{"formula": "Hf2ZrSi2", "sg": "P4/mbm, no. 127", "case": "(221) slab", "xc": "r2SCAN", "surface energy [J/m2]": 2.16}
{"formula": "BiCu3Al4O12", "sg": "Im-3", "case": "(100) surface", "xc": "r2SCAN", "surface energy [J/m2]": 2.00}
{"formula": "Al2CS", "sg": "P-4m2", "case": "(001) surface", "xc": "r2SCAN", "remark": "may be polar", "surface energy [J/m2]": 2.53}
{"formula": "pyrochlore yttrium hafnate", "case": "(211) slab", "xc": "r2SCAN", "surface energy [J/m2]": 1.83}
{"formula": "CsRb3Lu4O8", "sg": "R-3m", "case": "(10-14) surface", "xc": "r2SCAN", "surface energy [J/m2]": 1.20}
{"formula": "BaMgSbF", "sg": "P4/nmm", "case": "(101) surface", "xc": "r2SCAN", "surface energy [J/m2]": 0.58}
{"formula": "Sr3(BO3)2", "sg": "R-3c", "case": "(10-14) surface", "xc": "r2SCAN", "surface energy [J/m2]": 0.75}
{"formula": "Ba2SiS3F2", "sg": "Pnma", "case": "(111) surface", "xc": "r2SCAN+rVV10", "surface energy [J/m2]": 0.58}